Computed values

Within PBEsol + dilute-defect thermodynamics, v_Pt in Pt2Si [No. 139] (remark: not checked against measurements) is found to have an effective E_f of the defect in stoichiometric material at low T of 1.26 eV. V_Si in Ni3Si [No. 221] was studied in RPBE + dilute-defect thermodynamics (remark: not checked against measurements; it's magnetic in only some functionals), where its effective E_f of the defect in stoichiometric material at low T equals 1.88 eV. Within PBEsol + dilute-defect thermodynamics, Al on Cu's site in CuAl [C2/m] (the 4i Cu site whose nearest neighbor is Al at 2.38 Å, cell with β = 125°) (remark: not checked against measurements) is found to have an effective E_f of the defect in stoichiometric material at low T of 0.70 eV. Interstitial Si in PdSi [Pnma] (having pushed one Pd off its site) was studied in RPBE + dilute-defect thermodynamics (remark: not checked against measurements), where its effective E_f of the defect in stoichiometric material at low T equals 2.22 eV. Si_i in OsSi [No. 221] was studied in PBEsol + dilute-defect thermodynamics (remark: not checked against measurements; a host atom left its site as it relaxed; may not be converged with the cell's size), where its effective E_f of the defect in stoichiometric material at low T equals 7.01 eV. Within RPBE + dilute-defect thermodynamics, interstitial Zr in ZrSi2 [Cmcm] (remark: not checked against measurements; a host atom left its site as it relaxed) is found to have an effective E_f of the defect in stoichiometric material at low T of 5.99 eV. Si_Co in CoSi2 [No. 225] was studied in PBEsol + dilute-defect thermodynamics (remark: not checked against measurements), where its effective E_f of the defect in stoichiometric material at low T equals 0.51 eV. Within RPBE + dilute-defect thermodynamics, v_W in Al5W [No. 182] (remark: not checked against measurements) is found to have an effective E_f of the defect in stoichiometric material at low T of 1.94 eV.